Calculated properties

Q: What does r²SCAN give for an O atom (neighbours In at 2.05 Å (which has 5 O), Zn at 2.05 Å (4 O), In at 2.08 Å (5 O); 2.72 Å from the defect) at an O vacancy with one H 3.7 Å away (charge -1; as H on metal; the missing O was bonded to 1 In and 2 Zn; the metals nearest to the vacant site are Zn at 1.7 Å, In at 1.8 Å, Zn at 1.8 Å, Zn at 3.0 Å and In at 3.4 Å) in indium zinc oxide (amorphous, 2 In per 1 Zn) (remark: such values missed their lab check; a learned potential made the glass; it may ionize in a larger cell; metals trap two of the electrons, and in HSE06 such forms are almost never as stable as charge +1)?
A: The oxygen-17 quadrupolar coupling C_Q is -4.66 MHz and the quadrupolar asymmetry parameter ηQ is 0.40.

Q: What does r²SCAN give for Brᵢ in Ni₃Al (trinickel aluminide) (Pm3̄m) (minimum-energy Br site, 6 Ni in the coordination shell, with Ni dislodged from host lattice sites) (remark: run without spin, though r2SCAN would give the crystal moments)?
A: The QTAIM atomic charge q(Br) is -0.52 e and the V_Bader(Br) is 14.6 Å^3.

Task: estimate the r²SCAN result for a freestanding 1.19 nm (001) film of Mo₂N (dimolybdenum nitride) (I4₁/amd) (18 atomic layers, 300 K, current along the more conductive in-plane <100> axis, by projection on atomic spheres).
Answer: ballistic conductance projected onto layer 1 from the top (Mo), normalised to the total 9.2 %, ballistic conductance projected onto layer 2 from the top (N), normalised to the total 0.8 %, ballistic conductance projected onto layer 3 from the top (Mo), normalised to the total 8.6 %, ballistic conductance projected onto layer 4 from the top (Mo), normalised to the total 4.2 %, ballistic conductance projected onto layer 5 from the top (N), normalised to the total 1.0 % and ballistic conductance projected onto layer 6 from the top (Mo), normalised to the total 8.9 %

Q: What does rev-vdW-DF2 give for the reaction Ir(C2H4)2(acac)* → Ir(CH3C(O)CC(CH3)O)(C2H4)2* + H* on Ir(211) precovered with 7.7 O per nm² (1.82 nm² cell, acac: acetylacetonate) (remark: this method missed its lab check on clean surfaces' barriers)?
A: The ETS − EIS, with the adsorbed reactant as initial state is 1.59 eV, the transition-state level on the energy profile, with the gas-phase reactant as zero is -0.58 eV and the transition-state destabilization relative to the clean surface, both energies referenced to the gas (positive = less stable) is 1.79 eV.

Task: estimate the r²SCAN result for vacancy-mediated scandium diffusion in Cu (copper) (Fm3̄m) (replacing copper, with a copper-site vacancy as its partner) (remark: not checked against measurements).
Answer: migration barrier in all three dimensions 0.73 eV, maximum saddle-point energy of the dopant-moving jumps, with the lowest dopant–vacancy pair as zero 0.23 eV and solute–vacancy binding energy (positive = attractive) 0.28 eV

Task: estimate the r2SCAN+rVV10 result for the band of the antisymmetric Al-O stretch of OH bonded to two Al (one mode per cell) at the reacting site after the step O-H* + O-HfCl3* → (O)2HfCl2* + HCl (earlier: HfCl4 binds at O-H and loses Cl as HCl) on hydroxylated (0001) surface of α-Al₂O₃ at a bridging OH coverage of 15.3 nm⁻² (computational cell 1.4 nm² in area) (remark: the product may have lower forms).
Answer: d_avg of the bonds involved in the stretching mode 1.833 angstrom and Cartesian harmonic force constant k coupling the two atoms along their bond 9.4 eV/Å²

Task: estimate the optB88-vdW//rev-vdW-DF2 result for the reaction SiH3CH3* → SiH2CH3* + H* on Ru/Si-terminated CsCl-type RuSi(110) precovered with 3.1 PF3 per nm² (0.97 nm² cell) (remark: the same calculation in rev-vdW-DF2 missed its lab check on clean surfaces' barriers; it may split as it lands).
Answer: ETS − EIS, with the adsorbed reactant as initial state 0.28 eV

Task: estimate the GGA-PBEsol result for in-plane diffusion of Ag in the Σ3 (112)/[11̄0] symmetric tilt GB of BCC Mo (remark: the same calculation in r2SCAN missed its lab check).
Answer: diffusion barrier of the Ag_MoV_Mo pair along [11̄0] 1.51 eV and diffusion barrier of the Ag_MoV_Mo pair along [111̄] 1.37 eV

Task: estimate the PBEsol on HSE06 geometries result for the P_Si–B_C center in zinc-blende silicon carbide (3C polytype, charge +1, spin 1/2, about Cs symmetry, nucleus: C with 4 Si at 1.87 to 1.89 Å, 3.15 Å from the atom with the most spin, mean of 2 alike) (remark: probably depends on the cell's size).
Answer: ¹³C isotropic hyperfine parameter a_iso 1.40 MHz, anisotropic ¹³C HFC A_aniso (A∥ = A_iso + 2A_aniso) 2.47 MHz and ∫(ρ↑ − ρ↓) dV over the atom's Voronoi cell 0.021 electrons

Task: estimate the TASK result for YCoGe₂ (Cmcm) (remark: not checked against measurements).
Answer: SF, summed over both spins 22.6 Å⁻², mean Fermi velocity vF 6.34 ×10⁵ m/s and N(EF) 0.398 states/(eV atom)

Q: What does r2SCAN ΔSCF on r2SCAN+rVV10 geometries give for a C atom (in C7H6O; bonded to H, O and C, and to C of the surface) of reacted benzaldehyde (turned into C8H9O (with CH3 from the slab, on Si)) on a-SiO₂ with 2.1 OSiMe3/nm² and 2.1 OH/nm² (surface coverage 0.69 nm⁻²) (remark: not checked against measurements; one small patch, and a learned potential made the glass; the surface is metastable, as it has a lower form; other products may be lower)?
A: The core-level C 1s binding-energy shift (relative to C bonded to H, O and C in gaseous benzaldehyde) is -1.58 eV, the initial-state part of the C 1s shift (relative to C bonded to H, O and C in gaseous benzaldehyde) is -0.69 eV and the final-state (screening) part of the C 1s shift (relative to C bonded to H, O and C in gaseous benzaldehyde) is -0.89 eV.

Task: estimate the PBEsol on HSE06 geometries result for the Hᵢ–Cl_O center in monoclinic zirconium dioxide (charge -1, spin 1/2, on the O site with 3 Zr at a mean 2.09 Å, about C1 symmetry, nucleus: Zr with 7 O at 2.05 to 2.34 Å and 1 Cl at 3.28 Å, 4.02 Å from the atom with the most spin).
Answer: ∫(ρ↑ − ρ↓) dV over the atom's Voronoi cell 0.038 electrons

Q: What does HSE06 on r2SCAN geometries give for a Zn atom (bonded to 4 O at 1.92 to 2.15 Å) in amorphous mixed oxide of indium, gallium and zinc in the atomic proportions 1:3:2 (undefected host, quenched structure no. 6) (remark: such values missed their lab check; a learned potential made the glass; the sign means little, as η is near 1)?
A: The nuclear quadrupole coupling constant C_Q of ⁶⁷Zn is -24.4 MHz.

Task: estimate the DD-RSH-CAM result for Arᵢ in Ga₃AlP₄ (P4̄3m) (alloy with ordered site occupancies) (remark: the carriers may be the host's own; a lower state may be missing; this method missed its lab check).
Answer: highest stable charge state 2 e and minimum stable charge q_min 0.00 e

Task: estimate the r²SCAN result for the Y_Ge–Si_Ge center in alpha-quartz germania (P3₁21) (charge -1, C1 symmetry, atom: the defect's Si, with 4 O as neighbours) (remark: the structure may be metastable in r2SCAN).
Answer: maximum eigenvalue of the atom's 3×3 on-site Hessian block (all other atoms frozen) 54.1 eV/Å², on-site IFC (intermediate axis, other atoms fixed) 42.7 eV/Å² and minimum principal value of the onsite force-constant tensor Φii (all other atoms clamped) 39.6 eV/Å²

Task: estimate the r²SCAN result for vacancy-mediated cobalt diffusion in MoSi₂ (molybdenum disilicide) (I4/mmm) (replacing molybdenum, with a molybdenum-site vacancy as its partner) (remark: not checked against measurements; may not be converged with the cell's size).
Answer: solute–vacancy binding energy (positive = attractive) 0.17 eV

Task: estimate the LAK on r2SCAN geometries result for an O atom (of a hydroxyl; neighbours Zn at 2.03 Å (which has 5 O), Zn at 2.19 Å (3 O), Zn at 2.19 Å (5 O); H at 0.977 Å; 0.98 Å from the defect) at interstitial H (charge -1; as a hydroxyl; nearest metals Zn at 2.5 Å, Zn at 2.6 Å, Zn at 2.7 Å, Zn at 2.7 Å and Zn at 2.8 Å) in amorphous In-Zn oxide (In:Zn = 1:3) (remark: such values missed their lab check; a learned potential made the glass; it may ionize in a larger cell; metals trap two of the electrons, and in HSE06 such forms are almost never as stable as charge +1; includes a lasting rearrangement of the glass).
Answer: oxygen-17 quadrupolar coupling C_Q -5.79 MHz and quadrupolar asymmetry parameter ηQ 0.56

Q: What does r2SCAN molecular dynamics give for the recoil ejection of Ru from the surface of clean Ru(0001) surface after addition of 4.0 O/nm² (0 K, 0.76 nm² cell, one trajectory: Ru kicked outward along the normal with 9.804 eV, 9 Ru-Ru and 1 Ru-O bonds to the surface, 1.13 Å below the topmost atom)?
A: The increase in potential energy at t = 13.74 fs is 1.38 eV, the increase in potential energy at t = 25.51 fs is 2.28 eV, the increase in potential energy at t = 40.89 fs is 3.79 eV, the increase in potential energy at t = 58.16 fs is 5.27 eV, the increase in potential energy at t = 76.16 fs is 6.47 eV and the increase in potential energy at t = 97.16 fs is 7.34 eV.

Task: estimate the r2SCAN + one-dimensional multiphonon theory with HSE06 coupling result for Ti_Hf in HfZrO₄ (HZO) (Pc) (N↑ − N↓ equivalent to 0 μB at q = 0 and 1 μB at q = -1) (remark: from an extrapolated curve; such values missed their lab check badly, and real capture can be far faster).
Answer: direct non-radiative multiphonon capture cross-section for electrons at room temperature, defect initially in charge state 0 2.3e-15 cm²

Q: What does r²SCAN give for an O atom (bonded to 5 Zn; 3.41 Å from the defect) at an O vacancy with one H 2.3 Å away (charge -1; as H on metal; the missing O was bonded to 1 In and 4 Zn; the metals nearest to the vacant site are Zn at 1.5 Å, Zn at 1.7 Å, Zn at 2.0 Å, Zn at 2.4 Å and In at 2.4 Å) in indium zinc oxide (amorphous, 1 In per 5 Zn) (remark: not checked against measurements; a learned potential made the glass; it may ionize in a larger cell; metals trap two of the electrons, and in HSE06 such forms are almost never as stable as charge +1; without the cell's charged background, about 0.2 eV higher per unit of positive charge; with the core hole its sign may differ)?
A: The initial-state O 1s core-level binding energy shift relative to the O average in the defect-free film is -0.77 eV and the initial-state O 1s core-level binding energy shift relative to the same atom in the defect-free structure is 0.00 eV.

Q: What does r2SCAN with HSE06 band edges give for Coᵢ in ceria (cerium dioxide) (remark: a lower state may be missing; a further charge may be stable)?
A: The minimum stable charge q_min is 0.00 e.

Q: What does HSE06 on r2SCAN geometries give for ZnTe (space group F-43m) doped with As to 1.1×10²¹ cm⁻³ (6.25% substitution of Te) (ordered neutral dopants, r2SCAN+rVV10 lattice parameters of the pristine host, spin-orbit coupling neglected) (remark: not checked against measurements)?
A: The depth of the Fermi level below the VBM (pristine host, same hole density, compensating jellium) is 0.260 eV.

Task: estimate the DD-PBE0 on HSE06 geometries result for Ca on Al's site next to O on N's site in wurtzite AlN (P63mc) (charge +1, spin 1/2, about C1 symmetry, nucleus: Al with 4 N at 1.86 to 1.91 Å, 1.91 Å from the atom with the most spin) (remark: the isotropic part lacks core polarization).
Answer: isotropic ²⁷Al HFCC -28.0 MHz and ²⁷Al anisotropic hyperfine constant b (A∥ = a + 2b) 0.88 MHz

Q: What does r2SCAN on HSE06 geometries give for Ruᵢ in wurtzite gallium(III) nitride (charge +1, spin 1/2, about Cs symmetry, nucleus: N with 4 Ga at 1.90 to 2.07 Å and 1 Ru at 2.33 Å, 2.33 Å from the atom with the most spin) (remark: this charge is never the stable one)?
A: The ¹⁴N NQCC is 0.67 MHz and the ∫(ρ↑ − ρ↓) dV over the atom's Voronoi cell is 0.085 electrons.

Q: What does HSE06 ΔSCF on r2SCAN+rVV10 geometries give for a C atom (in C9H21O3Ti; bonded to H, O and 2 C; C-O 1.41 Å, C-C 1.52 Å) of the adsorbed product of the step O-H* + Ti(OiPr)4 → O-Ti(OiPr)3* + iPrOH on hydroxylated β-Ga2O3(010), with 5.8 terminal OH and 5.8 bridging OH per nm² (coverage 0.73 per nm²) (remark: not checked against measurements; the product may have lower forms)?
A: The core-level C 1s binding-energy shift (relative to C bonded to H, O and 2 C in gaseous Ti(OiPr)4) is 0.24 eV.

Task: estimate the r2SCAN + T-matrix result for V_As in zinc-blende aluminum arsenide (defect charge of +1) (remark: not checked against measurements; the defect's scattering is probably a little low; a charged defect's resonance can depend on the cell's size; a lower structure may have been missed; this charge state may not be the stable one; rough, as an atom is too loosely held to be harmonic).
Answer: lowest resonance frequency of phonon scattering from scattering phase shifts, sharp and broad resonances alike 1.4 THz

Q: What does RPBE give for Pd at the Mo(110)/Ru(0001) coincidence interface (one solute per 1.05 nm² of interface, lattice-matched at 15:16 surface cells with a 24.7° twist, mismatch strain of 3% and 0.9% taken up by Ru) (remark: not checked against measurements; an idealized interface, with no sites tried inside the Ru)?
A: The segregation energy at the most stable site, relative to a substitutional site in bulk Mo (negative = favorable segregation) is -0.67 eV.

Q: What does HSE06 on r2SCAN geometries give for InAlP₂, P-4m2 phase, with 6.25% of P replaced by Se (1.4 × 10^21 cm^-3) (non-SOC calculation, ordered alloy host at its undoped r2SCAN lattice constants, periodic neutral impurity array) (remark: not checked against measurements)?
A: The impurity scattering potential for electrons (rms matrix element times cell volume) at q = 1.11 Å⁻¹ and 0.14 eV from the conduction band edge is 77 eV Å³.

Task: estimate the HSE06 at r2SCAN's lattice result for Li on Zn's site in InGaZnO4 (P2/m) (Ga and Zn ordered in rows, charge -1, Cs symmetry, atom: the defect's Li, with 4 O as neighbours).
Answer: Einstein frequency along the stiffest axis (all other atoms fixed) 423 cm⁻¹

Q: What does HSE06 on r2SCAN geometries give for a Zn atom (bonded to 5 O; 3.51 Å from the defect) at an O vacancy holding one H (charge -1; as H on metal; the missing O was bonded to 1 Ga and 2 Zn; nearest metals Ga at 1.8 Å, Zn at 1.9 Å, Zn at 2.5 Å, Ga at 2.9 Å and Zn at 3.4 Å) in amorphous In-Ga-Zn oxide (In:Ga:Zn = 1:3:6) (remark: such values missed their lab check; a learned potential made the glass; it may ionize in a larger cell; metals trap two of the electrons, and in HSE06 such forms are almost never as stable as charge +1)?
A: The nuclear quadrupole coupling constant C_Q of ⁶⁷Zn is 17.8 MHz.

Q: What does RPBE on r2SCAN geometries give for Cd dissolved in RuTi (Pm3̄m) (rich limits from the elemental reference phases or the onset of spontaneous vacancy formation, neglecting secondary compound phases) (remark: the same calculation in r2SCAN missed its lab check; this route is in doubt)?
A: The equilibrium activation energy for diffusion by the Ru vacancy mechanism, relative to its most stable site (Ru-rich limit) is 8.22 eV and the Ti-rich equilibrium activation enthalpy of diffusion via V_Ru, with its most stable site as the zero of energy is 4.70 eV.

Q: What does B3LYP-D4/C-PCM give for transition state 3 along the aqueous-phase H₂O₂ oxidation pathway of the Ga-P bond in cluster GaCl₂(H₂O)-PH₂, representing GaP (3 further explicit waters, etchant at 1 mol/L, multistep oxidation; at this point: P-O forms, Ga-P breaks, O-O breaks and H transfer)?
A: The Ga–P(leaving group) distance is 2.896 angstrom and the modulus of the imaginary frequency ωi is 555 cm⁻¹.